Computed values

compound & symmetry & system & theory & remark & maximum zone-center phonon frequency (no LO-TO splitting) [1/cm] \\
\hline
lead niobium oxide (Pb3Nb2O8) & #166 & at the lattice parameters of Ba3Nb2O8 & MACE-MPA-0 (machine-learned potential) & without LO-TO splitting & 856 \\